Computed values

Crystal & Space group & System & Theory & Remark & Result \\
\hline
the gas-phase oxygen transfer RuCl2(CO)2 + N2O → RuOCl2(CO)2 + N2 & - & - & ωB97X-D3(BJ) & - & Δ‡S at 298 K and 1 bar (singlet PES, referenced to separated reactants) -142.2 J/(mol K); ΔZPE‡ (singlet, relative to separated reactants) -4.9 kJ/mol \\
hydroxylated α-cristobalite SiO2(101) with 4.9 single silanols per nm² & - & etch step H(g) → H (on its neighbour O), with none of the surface's bonds parted, though O-Si is stretched to 2.3 Å (the first reaction of H• near the Si-O back bond of (*O)2(*S)SiF; S in place of one of the site's O neighbours), 1.63 nm² cell & RPBE//r²SCAN+rVV10 & not checked against measurements & pre-reaction adsorption energy, negative for a bound state 0.05 eV; ΔE from the separated reactants to the product 0.83 eV \\
zinc-blende ZnS & F-43m & Ag on Zn's site, net spin 2 μB at charge +1 and 1 μB at charge 0 & HISS & this method missed its lab check & (+1/0) thermodynamic transition level above the valence band edge 0.08 eV; (+1/0) thermodynamic transition level below the conduction band edge 3.84 eV \\
solid Mn(C17H23)2 (C17H23 has SMILES CC(C)(C)c1c[c-](C(C)(C)C)c2ccccc12) & - & molecular crystal, space group P21/c, 4 formula units per primitive cell & r²SCAN+rVV10//rev-vdW-DF2 & the same calculation in rev-vdW-DF2 missed its lab check on differences between like compounds & energy of sublimation in the static-lattice approximation 165.4 kJ/mol; approximate solid-to-gas enthalpy change at 298 K (static energy change − 2RT) 160.4 kJ/mol \\
a Si vacancy near the interface of HfO2/SiO2 on Si(110) & - & 2.7 Å into the Si from interface 4, the lower (110) face of Si against SiO2, at a site bonded to 4 Si & hybrid DFT (HSE06) & one site in one model & total spin magnetization in charge state +2 0.00 μB; minimum Si–Si distance across the vacancy (q = +2) 2.76 angstrom \\
a-Ga-Zn-O (cation ratio Ga:Zn = 1:1) & - & O atom (neighbours Ga at 1.84 Å (which has 4 O), Ga at 1.86 Å (4 O), Zn at 1.98 Å (4 O)), defect-free, quenched sample 7, 1 eV broadening, energy scale calibrated to ZnO's measured peak & LAK with a full core hole on r²SCAN geometries & not checked against measurements; a learned potential made the glass & O K-edge XAS peak cross-section (1st of 2 peaks) 1.11 Mb; O K-edge absorption cross section at the 2nd of 2 peaks 1.22 Mb \\
Dy2O3 (dysprosium oxide) & Ia-3 & platinum interstitial (Pt_i) & DFT (r2SCAN) & - & QTAIM charge of the Pt atom with the defect in the +4 charge state 1.28 e; QTAIM charge of the Pt atom with the defect in the +3 charge state 0.92 e; QTAIM charge of the Pt atom with the defect in the +2 charge state 0.62 e; QTAIM charge of the Pt atom with the defect in the 0 charge state -0.22 e; QTAIM charge of the Pt atom with the defect in the -2 charge state -1.22 e \\
a-In-Zn-O (cation ratio In:Zn = 1:2) & - & O atom (neighbours Zn at 1.83 Å (which has 3 O), Zn at 2.07 Å (4 O), Zn at 2.08 Å (4 O), Zn at 2.09 Å (4 O); 2.38 Å from the defect) at an O vacancy (charge +2; the missing O was bonded to 1 In and 3 Zn; nearest metals Zn at 2.1 Å, Zn at 2.3 Å, In at 2.6 Å, Zn at 2.9 Å and Zn at 2.9 Å) & r²SCAN ΔSCF & not checked against measurements; a learned potential made the glass; without the cell's charged background, about 0.2 eV higher per unit of positive charge & O 1s core-level shift (CLS) from the mean O binding energy in the pristine film 0.57 eV \\
gas-phase reaction Ga(OAc)3 → Ga(OAc)2 + OAc & - & - & a collision-limit estimate on ωB97M(2)//PBE0-D3(BJ) & not checked against measurements & maximum possible log10 k∞ at 200 °C, k∞ in s⁻¹ -29.3; maximum possible log10 k∞ at 300 °C, k∞ in s⁻¹ -20.6; maximum possible log10 k∞ at 400 °C, k∞ in s⁻¹ -14.5 \\
reaction AlH(Cp)* → Al(Cp)* + H* on Al/Cu-terminated η2-CuAl(001) (axes b < c < a) & - & - & r²SCAN+rVV10//rev-vdW-DF2 & this method puts whole depositions too far uphill & ΔE_rxn (species adsorbed separately) 0.52 eV \\
free-standing ZrO2 slab (parent phase: polar orthorhombic Pca21, orientation: (101), cation layers: 8) & - & polar axis c, with 1 × (O added as a peroxide) on each face per 37 Å² cell & r²SCAN+rVV10 & not checked against measurements; it may have no barrier to the lower form; only metastable & mean cation q_Bader (cation layer 7 from the +P face) 2.66 e; mean cation q_Bader (cation layer 8 from the +P face) 2.61 e \\
(0001)-oriented wurtzite Al0.67Sc0.33N between shorted (110)-oriented tungsten electrodes & - & 8 cation planes thick, ordered alloy with zigzag chains of the rarer cation, bcc W strained to fit the film, abrupt single-domain model, with 2/3 N added for each outermost cation at its top interface & r²SCAN+rVV10 & not checked against measurements; an electrode reconstructed & shift in the average of the top and bottom electron barriers on switching the polarization from down to up -0.19 eV; net energy change on reversing the polarization from down to up -1.60 J/m2; top-electrode voltage needed to cancel the built-in energy bias between the two polarities, to first order 0.74 V \\
AlSb (F-43m) with C on 3.12% of the Sb sites (5.4×10²⁰ cm⁻³) & - & periodic array of neutral dopants, at the undoped r2SCAN+rVV10 lattice, no spin-orbit coupling & LAK on r²SCAN geometries & not checked against measurements & doped-to-undoped band velocity ratio at the Fermi surface, corrected for supercell band folding 0.98; Bloch character of the unfolded band at the Fermi energy 86 %; C-derived fraction of the band at the Fermi level EF 0.5 %; projected weight of the undoped band on the atom to be replaced, at the Fermi surface 2.7 % \\
am-Ga2O3 & - & Ga atom (bonded to 6 O; 2.43 Å from the defect) at interstitial H (charge +1; as a hydroxyl; nearest metals Ga at 2.4 Å, Ga at 2.4 Å, Ga at 2.5 Å, Ga at 2.5 Å and Ga at 2.6 Å) & LAK on r²SCAN geometries & such values missed their lab check; a learned potential made the glass & C_Q(⁷¹Ga) -18.7 MHz \\
amorphous mixed oxide of indium, gallium and zinc in the atomic proportions 3:1:1 & - & In atom (bonded to 5 O at 2.08 to 2.27 Å), defect-free, quenched sample 5 & DFT (r2SCAN) & such values missed their lab check, which had only other elements; a learned potential made the glass & ¹¹⁵In NMR quadrupolar coupling parameter C_Q -191 MHz; asymmetry parameter η of the electric field gradient tensor 0.68 \\
gas-phase dissociative ionization e⁻ + CoCp(CO)(SMe2) → CoCp(SMe2) + CO⁺ + 2 e⁻ & - & - & ωB97M-V//ωB97X-D3(BJ) & not checked against measurements; a ground state's spin is unsure & thermodynamic threshold energy at 0 K 15.20 eV \\
gas-phase reaction WH2Cl3 + H2 → WH3Cl2 + HCl & - & - & ωB97X-D3(BJ) & a structure keeps a stray imaginary mode & ΔS‡(298 K, 1 bar) relative to separated reactants on the doublet surface -133.4 J/(mol K); ΔZPE‡ (doublet, relative to separated reactants) 11.1 kJ/mol \\
amorphous In-Zn oxide (In:Zn = 2:1) & - & In atom (bonded to 5 O; 2.95 Å from the defect) at interstitial H (charge -1; as H on metal; nearest metals In at 2.0 Å, In at 2.1 Å, In at 2.8 Å, In at 3.0 Å and Zn at 3.0 Å) & LAK on r²SCAN geometries & such values missed their lab check, which had only other elements; a learned potential made the glass; usually not the lowest form at this charge; includes a lasting rearrangement of the glass & ¹¹⁵In NMR quadrupolar coupling parameter C_Q -145 MHz \\
AlN (aluminum nitride) & - & hafnium dopant on an aluminum site complexed with a zinc dopant on an aluminum site (HfAl–ZnAl), charge -1, spin 1/2, about Cs symmetry, nucleus: Al with 4 N at 1.87 to 1.90 Å, 5.28 Å from the atom with the most spin & r²SCAN on HSE06 geometries & - & ²⁷Al nuclear quadrupole coupling constant (NQCC) 1.96 MHz; site spin magnetisation (Voronoi-cell integration) 0.009 electrons \\
RhAl (rhodium aluminide) & Pm-3m & zirconium impurity atoms dissolved, rich limits set by the pure elements or spontaneous vacancies, ignoring other compounds & DFT (r2SCAN) & this method missed its lab check; may not be converged with the cell's size; this route is in doubt & activation energy for Rh-vacancy-mediated diffusion at equilibrium under Rh-rich conditions, referenced to the most stable site 9.58 eV; equilibrium activation energy Q for diffusion via Rh vacancies in the Al-rich limit, measured from its lowest-energy site 4.24 eV \\
interfacial Rh at coincident Mo(001)/TiN(001) & - & one solute atom per 0.79 nm², matched at 8:9 surface cells, rotated by 45°, TiN strained by -0.7% and -0.7% & DFT (r2SCAN) & not checked against measurements; an idealized interface, with no sites tried inside the TiN & min E_seg vs. substitutional solute in bulk Mo (E_seg < 0: segregation favored) -2.61 eV \\
acid hydrolysis of the Al–Sb bond in the AlSb cluster model AlCl2(H2O)-SbH2 by aqueous H3O⁺ & - & 3 further explicit waters, etchant at 1 mol/L, hydrolysis & ωB97M-V/SMD//B3LYP-D4 & this method missed its lab check; includes the metal's uptake of water; the metal may hold too few waters & electronic energy of the pre-reaction complex with respect to the separated reactants -46.8 kJ/mol; electronic energy of the transition state relative to the separated reactants (Al-Sb breaks and H transfer) -20.4 kJ/mol; electronic energy of the post-reaction complex with respect to the separated reactants -158.4 kJ/mol \\
regular As-As bond with added 2 H near the interface of Al2O3 on As-terminated GaAs(001) & - & 1.0 Å into the GaAs from interface 1, the upper As-terminated (001) face of GaAs against Al2O3 & HISS & one site in one model; shallow levels aren't counted & stable charge state q for EF anywhere in the GaAs band gap 0.00 e \\
Hf(NMe2)4 adsorbed on GaN(10-10), with one F on each top Ga and one H on each top N & - & coverage 1.01 per nm², intact & r²SCAN+rVV10 & not checked against measurements; at best metastable, as a reacted form is lower in r2SCAN+rVV10 & adsorbate binding energy Eb (more negative = stronger binding) -1.74 eV \\
V_O near the a-ZrO2/a-Al2O3 interface & - & 1.8 Å into the amorphous ZrO2 from interface 1 & HISS & one site in one model; the glass itself may hold the carrier; the same calculation in HSE06 missed its lab check & +1/0 CTL referenced to the VBM of amorphous ZrO2 5.28 eV \\
RuAl (ruthenium aluminide) & Pm-3m & randomly distributed B interstitials, 6.1 per 100 lattice sites & r²SCAN on PBEsol geometries & - & N(EF) 0.57 states/(eV atom) \\
TS for inward diffusion of O at Pt(111) & - & the most weakly bound atom of an adsorbed layer of 10.6 O atoms/nm² (5 per cell), with the others left on the surface, between its most stable site up to 2.15 Å deep and that 2.15 to 4.3 Å deep & rev-vdW-DF2 & the layer reconstructs the surface, and other reconstructions may be lower; the saddle leads to a state with a displaced host atom & h_O above the clean-surface top atomic plane -2.35 angstrom; nearest-neighbor O–Pt distance 2.00 angstrom; nearest-neighbor O–O distance between this atom and the rest of the layer 4.38 angstrom; partial charge on O from Bader analysis -0.71 e \\
amorphous In-Ga oxide (In:Ga = 2:1) & - & O atom (bonded to 3 In; 2.94 Å from the defect) at an O vacancy (charge 0; the missing O was bonded to 2 In and 1 Ga; nearest metals In at 1.6 Å, Ga at 1.7 Å, In at 2.6 Å, In at 3.3 Å and In at 3.6 Å) & DFT (r2SCAN) & such values missed their lab check; a learned potential made the glass & ¹⁷O QCC (C_Q) 5.61 MHz; asymmetry parameter η of the electric field gradient tensor 0.41 \\
Ge (germanium) & - & arsenic at a substitutional site complexed with carbon at a substitutional site (AsGe–CGe), net spin 0 μB at charge +1 and 1 μB at charge 0 & hybrid DFT (HSE06) & the pair isn't bound at some charges & mass-weighted displacement ΔQ between charge states +1 and 0 5.38 amu^½ Å; largest shift in atomic position between the relaxed +1 and 0 charge states 0.58 angstrom \\
H_int inside the layer in free-standing GaS monolayer & - & - & hybrid DFT (HSE06) & not checked against measurements & binding energy of the free neutral atom to the sheet (positive if bound) 0.58 eV \\
Gd-doped polar orthorhombic Hf0.75Zr0.25O2 (Pca2₁) with Gd on 6.25% of cation sites and charge-compensating vacancies on 1.56% of O sites & - & stress-free, one quasi-random Hf23Zr7Gd2O63 cell & DFT-PBEsol & - & average low-frequency dielectric constant at constant strain 23.4; static dielectric constant along the long a axis at fixed strain 20.5; ε22^S (static) 25.1; static dielectric constant parallel to the polarization axis c at constant strain 24.4 \\
gaseous Pt(CO)3(py) & - & name: tricarbonyl(pyridine)platinum & G0W0@ωB97X-D3(BJ)//ωB97X-D3(BJ) & not checked against measurements & ionisation energy of occupied level 1, counted from the highest, degenerate levels grouped 8.1 eV; ionisation energy of occupied level 2, counted from the highest, degenerate levels grouped 8.3 eV; ionisation energy of occupied level 3, counted from the highest, degenerate levels grouped 10.0 eV; ionisation energy of occupied level 4, counted from the highest, degenerate levels grouped 10.2 eV; ionisation energy of occupied level 5, counted from the highest, degenerate levels grouped 11.1 eV; ionisation energy of occupied level 6, counted from the highest, degenerate levels grouped 11.6 eV \\